[GGA-PBEsol] Cu in Fm-3m, adsorbed atomic I on the (100) surface, unreconstructed, with the step along [011], on the vicinal (9 -1 1) surface with terraces 11.4 Å wide, one I per 7.6 Å of step, with I at the step, bonded to 2 Cu of the step's edge: vertical position with respect to the bulk-terminated step edge (positive upward) = 1.80 Å, lateral offset from the unrelaxed step edge toward the lower terrace = 1.10 Å, closest I-Cu contact = 2.51 Å
[LAK on r²SCAN geometries] amorphous ternary oxide containing gallium and zinc in a mole ratio of 2 to 1, Ga atom (bonded to 4 O; 2.94 Å from the defect) at an O vacancy holding one H (charge +1; as H on metal; the missing O was bonded to 3 Ga; nearest metals Ga at 1.8 Å, Ga at 1.9 Å, Ga at 2.9 Å, Ga at 3.5 Å and Zn at 3.5 Å) (remark: such values missed their lab check; a learned potential made the glass): ⁷¹Ga quadrupole coupling C_Q (eQV_zz/h) = 26.4 MHz
[ωB97M-V//ωB97X-D3(BJ)] gas-phase dissociation Y(OEt)3⁺ → Y(OEt)2⁺ + OEt (remark: not checked against measurements; a structure keeps a stray imaginary mode): dissociation energy (T = 0 K) = 1.56 eV
[r²SCAN with half a core hole] amorphous ternary oxide containing gallium and zinc in a mole ratio of 1 to 2, O atom (of a hydroxyl; neighbours Ga at 1.91 Å (which has 4 O), Zn at 2.02 Å (4 O); H at 0.984 Å; 0.98 Å from the defect) at interstitial H (charge +1; as a hydroxyl; nearest metals Ga at 2.5 Å, Zn at 2.5 Å, Zn at 2.8 Å, Ga at 3.0 Å and Zn at 3.3 Å) (remark: such values missed their lab check; a learned potential made the glass; includes a lasting rearrangement of the glass): O K-edge absorption onset shift relative to the same atom without the defect = 2.06 eV, centre-of-gravity shift of the O K-edge absorption spectrum with respect to the same atom in the defect-free cell = 1.47 eV
[DD-RSH-CAM] Al4Sb3As in P-43m, interstitial O, an ordered alloy (remark: a lower state may be missing; a further charge may be stable; this method missed its lab check): highest stable charge state = 1 e, lowest stable charge state = -2 e
[r²SCAN+rVV10//rev-vdW-DF2] the reaction MoO2* → MoO* + O* on Si-terminated Mo3Si(110) precovered with 14.8 Si per nm², 1.35 nm² cell (remark: this method puts whole depositions too far uphill; the surface itself rearranges; a ligand has nearly left the adsorbed molecule; an adsorbed state may be short-lived; the layer has a lower arrangement that the search missed): Δ_rE for separately adsorbed species = -1.22 eV
[r²SCAN] amorphous In-Ga-Zn oxide (In:Ga:Zn = 3:1:2), O atom (bonded to 1 Ga and 3 Zn; 3.12 Å from the defect) at an O vacancy with one H 2.8 Å away (charge -1; as H on metal; the missing O was bonded to 1 In, 1 Ga and 2 Zn; the metals nearest to the vacant site are Ga at 1.5 Å, In at 1.8 Å, Zn at 2.7 Å, Zn at 2.9 Å and Zn at 3.0 Å) (remark: such values missed their lab check; a learned potential made the glass; it may ionize in a larger cell; metals trap two of the electrons, and in HSE06 such forms are almost never as stable as charge +1): nuclear quadrupole coupling constant C_Q of ¹⁷O = -3.06 MHz, asymmetry parameter η of the electric field gradient tensor = 0.86
[HSE06-D3(BJ)//r²SCAN+rVV10 with a CCSD(T) cluster correction] (2×1) dimer reconstruction of silicon (100) bearing one chemisorbed hydrogen atom on each dimer atom, reaction Si-H* + SiH3Me → Si-SiH2Me* + H2 (ligand exchange on a hydrogen-ended surface), in-plane supercell area of 1.18 nm² (remark: not checked against measurements; a state may be no true minimum): reaction energy from isolated reactants to adsorbed products (before desorption) = -0.26 eV, desorption energy of the gaseous byproduct = 0.06 eV
[binary-encounter-Bethe (BEB) theory on Hartree-Fock orbitals with an ωB97M-V threshold] gaseous Ge(vinyl)4, name: tetravinylgermane (remark: this method missed its lab check): maximum total EI cross section = 22.7 Å²
[r²SCAN on r²SCAN+rVV10 geometries] bare MgO(100), O atom (bonded to C, and to Mg of the surface; one of 2 alike) of intact adsorbed CoCp(CO)2, coverage 0.71 per nm² (remark: less sure, as electrons probably drifted into a level that the hole pulls down): O Bader charge (core-hole state, incl. hole charge) = -0.72 e, Bader electron gain ΔN of the adsorbate in response to core ionization (overestimates the transferred charge) = 0.14
[r²SCAN+rVV10] Hf0.5Zr0.5O2 in the polar orthorhombic Pca2_1 phase, biaxially strained (+3%) (011) film, single Hf16Zr16O64 SQS, coherent polarization reversal through the tetragonal structure (remark: this method missed its lab check; the tetragonal structure is distorted; real films switch at far lower fields): forward intrinsic coercive field (maximum-slope estimate from the switching path) = 10.5 MV/cm, backward-switching intrinsic E_c, from the steepest gradient of the energy–polarization path = 19.9 MV/cm
[r²SCAN] planar-constrained hexagonal h-AlN with 16.7% of the cations replaced by Zn and 16.7% by Zr, wz (0001) in-plane lattice, ε_∥ = +1%, 1 SQS, Al32Zn8Zr8N48 (remark: not checked against measurements): lattice constant a = 3.257 Å, unit-cell dimension along the c axis = 4.600 Å
[r²SCAN] Ta2AlC in P63/mmc, interstitial Zn (remark: not checked against measurements): solution energy of Zn relative to bulk Zn = 1.45 eV
[r²SCAN] polar orthorhombic (Pca21) ZrO2 with Sc on 3.12% of the cation sites and Cl on 1.56% of the anion sites, stress-free, one quasi-random Zr31ScO63Cl cell, uniform polarization reversal with the polar and spacer layers swapping roles (remark: not checked against measurements): relative energy of the reversed state (initial state = 0, dopants not redistributed) = 26.8 meV per formula unit, spontaneous polarization P_s (half the switched charge along c) = 47.3 μC cm⁻²
[a mean-field microkinetic model on RPBE//rev-vdW-DF2 (worse than guessing on published processes)] thermally activated (plasma-free) ALD of Mo5Si3 on Mo5Si3(110) with Si termination, half-cycles in the order MoO2Br2, Si2H6, doses: 10 Pa for 2 s then 100 Pa for 10 s, with 5 s purges (remark: this model missed its lab check; some by-products' volatility is assumed; saturation is unsure, as dense layers rebuild the surface; no growth of Mo5Si3, with solid SiO2 favoured; that may be false, as this functional puts deposition too far uphill; not yet steady): net Mo loading per cycle at T = 100 °C = 0.00 atoms/nm², net Si loading per cycle at T = 100 °C = 0.00 atoms/nm²
[r²SCAN] Al2Sc in Fd-3m, free-standing 2.4 nm thick (111) film, slab of 21 atomic planes cleaved to leave Al 1.64 Å above the underlying Sc plane on each face, conduction along [1-21] at 300 K (remark: not checked against measurements): Sharvin conductance per width G_Sh/W at a Fermi-level offset of -0.2 eV = 15.2 G₀/nm, Sharvin conductance per width G_Sh/W at a Fermi-level offset of -0.1 eV = 14.9 G₀/nm, Sharvin conductance per width G_Sh/W at a Fermi-level offset of +0.1 eV = 10.8 G₀/nm, Sharvin conductance per width G_Sh/W at a Fermi-level offset of +0.2 eV = 10.6 G₀/nm